Calculated properties

wurtzite aluminium nitride, complex formed by a sulfur atom occupying a nitrogen lattice site and a nitrogen vacancy defect, charge -2, atom: N with 4 Al at 1.84 to 2.07 Å, 3.1 Å from the defect | DFT-r2SCAN (remark: leaves out electrons in basins with no nucleus) | Bader charge of N (ground state) -2.41 e | change in the Bader charge of N (from the perfect crystal) -0.01 e
amorphous In-Zn-O with In:Zn = 1:5, O atom (bonded to 4 Zn; 4.00 Å from the defect) at interstitial H (charge -1; as H on metal; nearest metals Zn at 1.7 Å, Zn at 1.7 Å, Zn at 1.9 Å, Zn at 3.1 Å and Zn at 3.2 Å) | DFT-r2SCAN (remark: not checked against measurements; a learned potential made the glass; usually not the lowest form at this charge; without the cell's charged background, about 0.2 eV higher per unit of positive charge; with the core hole its sign may differ) | initial-state O 1s binding-energy shift (relative to its element's mean in the defect-free film) 0.32 eV | initial-state O 1s binding-energy shift (relative to the same atom without the defect) 0.22 eV
In-Ga-Zn oxide (amorphous, 3:2:1 metal atomic ratio), O atom (bonded to 2 Ga and 1 Zn; to 1 In, 2 Ga and 1 Zn without the defect; 3.46 Å from the defect) at interstitial H (charge -1; as a hydroxyl; nearest metals Ga at 2.5 Å, In at 2.6 Å, Zn at 2.6 Å, Zn at 3.0 Å and In at 3.1 Å) | DFT-r2SCAN (remark: not checked against measurements; a learned potential made the glass; it may ionize in a larger cell; metals trap two of the electrons, and in HSE06 such forms are almost never as stable as charge +1; includes a lasting rearrangement of the glass; without the cell's charged background, about 0.2 eV higher per unit of positive charge; with the core hole its sign may differ) | initial-state O 1s binding-energy shift (relative to its element's mean in the defect-free film) 0.41 eV | initial-state O 1s binding-energy shift (relative to the same atom without the defect) -0.02 eV
c-diindium trioxide, bismuth atom occupying an indium lattice site, charge +1, spin 1/2, on the In site with 6 O at a mean 2.19 Å, about C2 symmetry, nucleus: In with 6 O at 2.15 to 2.20 Å, 3.89 Å from the atom with the most spin, mean of 2 alike | DFT-HSE06 | quadrupole coupling eQVzz/h of ¹¹⁵In 154 MHz | field-gradient asymmetry η 0.05 | net spin on the atom (in its Voronoi cell) 0.001 electrons | net s spin on the atom (in its PAW sphere) 0.001 electrons | net d spin on the atom (in its PAW sphere) 0.001 electrons
I elimination from adsorbed SiH2I2 to adsorbed SiH2I on Si-terminated RhSi(011) (MnP-type, lattice axes b < a < c) carrying 8.8 Cl/nm², lateral cell area: 1.58 nm² | r2SCAN+rVV10//rev-vdW-DF2 (remark: the same calculation in rev-vdW-DF2 missed its lab check on clean surfaces' barriers; a lower path may have been missed) | activation barrier from the adsorbed reactant 0.99 eV | reverse activation barrier from the separately adsorbed products 1.97 eV
hydroxylated (0001) surface of α-Al2O3 at a bridging OH coverage of 15.3 nm⁻², band of the antisymmetric Ru-C stretch of C bonded to O and Ru (mixed with the skeletal bend at Ru bonded to six C and O; one mode per cell) at the reacting site after the step Ru(chd)(CO)3 → Ru(chd)(CO)2* + CO (chd = 1,3-cyclohexadiene), A_cell = 1.4 nm² | rev-vdW-DF2 (remark: not checked against measurements; the product may have lower forms) | infrared intensity (per cell, field normal to the surface) 0.3 km/mol
4H-carborundum, complex formed by a titanium atom occupying a silicon lattice site and interstitial carbon, 4H polytype, charge +1, spin 1/2, on the quasi-cubic site of Si, about Cs symmetry, nucleus: Si with 4 C at 1.86 to 1.93 Å, 4.54 Å from the atom with the most spin | DFT-HSE06 (remark: this charge is never the stable one; the isotropic part lacks core polarization) | principal ²⁹Si hyperfine value (smallest in size) -30.3 MHz | principal ²⁹Si hyperfine value (middle in size) -30.8 MHz | principal ²⁹Si hyperfine value (largest in size) -41.7 MHz
H2 adsorbate on the Al/Ru-terminated RuAl(110) facet | rev-vdW-DF2 (remark: this method missed its lab check on binding energies) | harmonic free energy of adsorption at 10 Pa (200 °C) 0.16 eV | harmonic free energy of adsorption at 10 Pa (300 °C) 0.35 eV | harmonic free energy of adsorption at 10 Pa (400 °C) 0.54 eV
Si(001)-(2×1):H, reaction CH3(g) + H* → CH4(g) (abstraction by a radical) at a surface Si atom, lateral cell size 2.36 nm² | transition-state theory on HSE06-D3(BJ)//r2SCAN+rVV10 with a CCSD(T) cluster correction (remark: r2SCAN+rVV10 missed its lab check on barriers) | log10 of the rate of crossing the barrier in s⁻¹ (from the gas at 1 Torr, per free site, 400 °C) 3.6 | log10 of the rate of crossing the barrier in s⁻¹ (from the gas at 1 Torr, per free site, 600 °C) 3.9 | log10 of the rate of crossing the barrier in s⁻¹ (from the gas at 1 Torr, per free site, 800 °C) 4.1 | log10 of the rate of crossing the barrier in s⁻¹ (from the gas at 1 Torr, per free site, 1000 °C) 4.3
clean (0001) surface of cobalt, surface Co atom (bonded to 9 Co, and to Ga of the adsorbate; level with the adsorbate-free surface's top heavy atom; one of 2 alike) beside intact adsorbed GaMe3, coverage 1.19 × 10¹⁴ cm⁻² | PBEsol ΔSCF on r2SCAN+rVV10 geometries (remark: its lab check passed, but had no case like this; at best metastable, as a reacted form is lower; about the mean of a spin-split line) | core-level Co 2p3/2 binding-energy shift (relative to the substrate's own line) -0.16 eV
cleavage of HCHO* into HCO* + H* on a D0₂₃ ZrAl3(110) slab terminated by Al | harmonic transition-state theory on RPBE//rev-vdW-DF2 | log10 of the forward rate constant in s⁻¹ (200 °C) 0.9 | log10 of the forward rate constant in s⁻¹ (300 °C) 3.0 | log10 of the forward rate constant in s⁻¹ (400 °C) 4.5 | log10 of the backward rate constant in s⁻¹ (300 °C, per site at unit coverages) 8.4 | log10 of the reaction probability per collision from the gas (300 °C) -2.5
MgO (magnesium monoxide) [Fm-3m, no. 225], arsenic atom occupying a magnesium lattice site, charge state +3 | PBEsol (partly with r2SCAN force constants) + T-matrix (remark: not checked against measurements; the defect's scattering is probably a little low; a charged defect's resonance can depend on the cell's size) | lowest resonant phonon-scattering frequency (sharp or broad, from the scattering phase shifts) 10 THz
a-HfO2/a-InGa3Zn2O8 stack, O atom (bonded to 1 Zn at 2.06 Å and 3 Hf at 2.15 to 2.20 Å; 4.7 Å from the defect's centre; 2.6 Å into the amorphous HfO2 from the interface) at an O vacancy (charge +2; 5.8 Å into the amorphous HfO2 from the interface) in a stack | r2SCAN ΔSCF on HSE06 geometries (remark: atoms' shifts narrowly missed their lab check; one small model of the interface) | core-level O 1s binding-energy shift (relative to the mean line inside the amorphous HfO2 without the defect) 0.98 eV
free-standing (010) slab of polar orthorhombic (Pca21) Hf0.5Zr0.5O2 with 6 cation layers, Ps along c, interleaved Hf and Zr atomic layers, double-sided HCl adsorption, 2 per side per 27 Å² cell | one-shot HSE06 on r2SCAN+rVV10 orbitals and geometries (remark: not checked against measurements; the bare film is only metastable) | energy change from the bare film (per HCl taken up, negative if favorable) -1.655 eV
freestanding (101)-oriented tetragonal ZrO2 (P42/nmc) thin film with a thickness of 6 cation layers, indexed on a 3.6 × 3.6 × 5.2 Å cell, with 2 H2O taken up on each face, doped with 2 La for Zr and 1 O vacancy per 45 Å² cell, dopants in the second cation layer | LDA on r2SCAN+rVV10 geometries (remark: not checked against measurements; includes a lasting rearrangement of the host) | solution energy (taking up hexagonal La2O3 and giving off monoclinic ZrO2) -0.457 eV per La
a single Co adatom on Zr(0001) | r2SCAN+rVV10 (remark: this method missed its lab check on barriers; the adatom is metastable, as it's lower once it enters or rearranges the surface; functionals disagree on its spin; the slab's magnetism may be an artefact) | hopping diffusion barrier in the easiest direction 0.156 eV
the gas-phase protolysis MoHCp(CO)3 + CH3OH → Mo(CH3O)Cp(CO)3 + H2 | PW6B95-D3(BJ)//ωB97X-D3(BJ) (remark: the same calculation in ωB97M-V missed its lab check on transition metals' reaction enthalpies) | reaction enthalpy at 298 K 58.9 kJ/mol
a single Hf adatom on bare TiN(111), ending in Ti | rev-vdW-DF2 (remark: the program warned about an electronic state) | distance to the nearest Ti atom (at its lowest site) 2.74 Å | height above the clean surface's outermost atom (at its lowest site) 2.12 Å | Bader charge (at its lowest site) -0.26 e | magnitude of its Hirshfeld spin moment (at its lowest site) 0.81 μB
water-phase oxidation of Ge-H in the germanium model cluster Ge(GeH3)3-H by H2O2 with NH3, 3 extra explicit H2O, preassociated etchant at 1 mol/L, concerted oxidation | ωB97M-V/SMD//B3LYP-D4 (remark: this method missed its lab check) | Gibbs energy of the reactant complex relative to the separated reactants (25 °C) 23.7 kJ/mol | Gibbs energy of the product complex relative to the separated reactants (25 °C) -329.6 kJ/mol
clean (110) surface of molybdenum, S atom (bonded to 4 Mo of the surface) of reacted SO2 (split into 2 × O (on Mo) and S (on Mo)), coverage 0.89 × 10¹⁴ cm⁻² | PBEsol ΔSCF on r2SCAN+rVV10 geometries (remark: not checked against measurements; other products may be lower) | core-level S 2p3/2 binding-energy shift (relative to S bonded to 2 O in gaseous SO2, after adding the adsorbate-free surface's work function) -8.07 eV
In-Ga-Zn oxide (amorphous, 5:1:6 metal atomic ratio), Zn atom (bonded to 5 O; 3.98 Å from the defect) at an O vacancy holding two H (charge 0; as two H on metals; the missing O was bonded to 4 Zn; nearest metals Zn at 1.9 Å, Zn at 1.9 Å, Zn at 1.9 Å, Zn at 2.2 Å and Ga at 3.5 Å) | DFT-r2SCAN (remark: not checked against measurements; a learned potential made the glass; with the core hole its sign may differ) | initial-state Zn 1s binding-energy shift (relative to its element's mean in the defect-free film) -0.44 eV | initial-state Zn 1s binding-energy shift (relative to the same atom without the defect) -0.17 eV
Ni2Si (dinickel silicide) [Pnma, no. 62], silver diffusion via vacancies, Ni-site species + V_Ni pair, cell setting with b < a < c | PBEsol on r2SCAN geometries (remark: not checked against measurements; activation energies built on it missed their lab check) | migration barrier (along [010]) 1.31 eV | upper bound on the migration barrier (within the (001) plane) 1.46 eV | upper bound on the migration barrier (in all three dimensions) 1.60 eV | top of the highest hop in which the guest moves (above the lowest guest-vacancy pair) 1.29 eV
In-Ga-Zn oxide (amorphous, 2:1:3 metal atomic ratio), O atom (bonded to 2 In, 1 Ga and 1 Zn; 3.15 Å from the defect) at an O vacancy (charge 0; the missing O was bonded to 2 In and 2 Zn; nearest metals In at 1.3 Å, Zn at 2.1 Å, In at 2.4 Å, Zn at 3.1 Å and Zn at 3.1 Å) | DFT-r2SCAN (remark: such values missed their lab check; a learned potential made the glass) | quadrupole coupling C_Q of ¹⁷O -2.59 MHz | field-gradient asymmetry η 0.63
cubic gallium monophosphide, manganese atom occupying a gallium lattice site, charge 0, spin 2, about C3v symmetry, nucleus: P with 3 Ga at 2.35 to 2.37 Å and 1 Mn at 2.42 Å, 2.42 Å from the atom with the most spin | r2SCAN on HSE06 geometries | net spin on the atom (in its Voronoi cell) -0.126 electrons